{"compound": "Rh3Co7", "space_group": "Amm2", "system": "(110) surface, 5.8 Å film", "method": "HISS", "remark": "doubtful: it includes the strain energy of another functional's geometry", "surface energy per unit area [J m⁻²]": 1.33}
{"compound": "Pd3Te2(0001)", "space_group": "R32", "system": "10.6 Å slab", "method": "SG4", "remark": "doubtful: it includes the strain energy of another functional's geometry", "surface energy per unit area [J m⁻²]": 1.17}
{"compound": "Cs2PbF6", "space_group": "P-3m1", "system": "(11-20) surface, 6.4 Å film", "method": "r2SCAN+SOC", "remark": "doubtful: it includes the strain energy of another functional's geometry", "surface energy per unit area [J m⁻²]": 0.27}
{"compound": "ZnSn4(110)", "space_group": "Ccce", "system": "11.3 Å slab", "method": "DFT (r2SCAN)", "surface energy per unit area [J m⁻²]": 0.28}
{"compound": "BaN3Cl", "space_group": "P21/m", "system": "(010) surface, 6.7 Å film", "method": "BEEF-vdW", "remark": "doubtful: it includes the strain energy of another functional's geometry", "surface energy per unit area [J m⁻²]": 0.38}
{"compound": "Mg3Y3RhPd2(10-10)", "space_group": "P-62m", "system": "12.6 Å slab", "method": "DFT-PBEsol", "surface energy per unit area [J m⁻²]": 1.22}
{"compound": "BaAuAl2Ge(100)", "space_group": "I4mm", "system": "13.3 Å slab", "method": "hybrid DFT (HSE06)", "remark": "doubtful: it includes the strain energy of another functional's geometry", "surface energy per unit area [J m⁻²]": 0.83}
{"compound": "AgCuF6", "space_group": "R-3", "system": "(11-20) surface, 13.1 Å film", "method": "hybrid DFT (HSE06)", "remark": "doubtful: it includes the strain energy of another functional's geometry", "surface energy per unit area [J m⁻²]": 0.55}
{"compound": "Co3Ni2Al5(110)", "space_group": "P4/mmm", "system": "8.0 Å slab", "method": "DFT (r2SCAN)", "surface energy per unit area [J m⁻²]": 2.18}
{"compound": "Au3Ag", "space_group": "I4/mmm", "system": "(100) surface, 4.1 Å film", "method": "EAM (force field)", "surface energy per unit area [J m⁻²]": 1.02}
{"compound": "PbTe3(100)", "space_group": "P4/nmm", "system": "8.9 Å slab", "method": "optPBE-vdW", "remark": "doubtful: the reference from which the result counts may be unsound", "surface energy per unit area [J m⁻²]": 0.31}
{"compound": "MoPt", "space_group": "P4/mmm", "system": "(101) surface, 11.3 Å film", "method": "LDA (VWN)", "remark": "doubtful: it includes the strain energy of another functional's geometry", "surface energy per unit area [J m⁻²]": 2.66}
{"compound": "Ca2MgPAs", "space_group": "Cmc21", "system": "(100) surface, 8.4 Å film", "method": "DFT-PBEsol", "surface energy per unit area [J m⁻²]": 1.07}
{"compound": "FeIr2(100)", "space_group": "C2/m", "system": "14.0 Å slab", "method": "hybrid DFT (HSE06)", "remark": "not the ground state; doubtful: it includes the strain energy of another functional's geometry", "surface energy per unit area [J m⁻²]": 2.74}
{"compound": "Pd3Ag2Sn(010)", "space_group": "Cmmm", "system": "6.1 Å slab", "method": "r2SCAN+SOC", "surface energy per unit area [J m⁻²]": 1.26}
{"compound": "CsAlTe2(101)", "space_group": "I4/mcm", "system": "13.9 Å slab", "method": "DFT (LDA)", "remark": "doubtful: it includes the strain energy of another functional's geometry", "surface energy per unit area [J m⁻²]": 0.34}